First-principles data

formula, case, method, remark, result
amorphous In-Ga-Zn-O (In:Ga:Zn = 4:1:1), "Zn atom (neighbours O at 1.91, 1.91 and 2.06 Å; H at 1.64 Å; nearest metal Ga at 3.01 Å; 1.64 Å from the defect) at an O vacancy with one H 2.6 Å away (charge -1; as H on metal; the missing O was bonded to 3 In and 1 Zn; the metals nearest to the vacant site are Ga at 1.7 Å, In at 1.7 Å, In at 2.5 Å, In at 2.9 Å and Zn at 3.2 Å)", r²SCAN, "not checked against measurements; a learned potential made the glass; metals trap two of the electrons, and in HSE06 such forms are almost never as stable as charge +1; without the cell's charged background, about 0.2 eV higher per unit of positive charge; with the core hole its sign may differ", initial-state Zn 1s core-level shift (CLS) from the mean Zn binding energy in the defect-free film 0.04 eV; initial-state zinc 1s core-electron binding energy minus that of the same atom without the defect 0.43 eV
α-cristobalite SiO2(101) surface with 4.9 single silanol groups per nm², "band of the O-H stretch of hydrogen-bonded OH bonded to Si (one mode per cell) at the reacting site before the step O-Ru(EtCp)* + N2H4 → O-Ru(NHNH2)* + EtCpH (earlier: Ru(EtCp)(dmpd) binds at O-H and loses dmpd as Hdmpd; dmpd = 2,4-dimethylpentadienyl), 1.6 nm² cell", PBEsol, another conformer than in r2SCAN+rVV10, average length of the stretching bonds 0.997 angstrom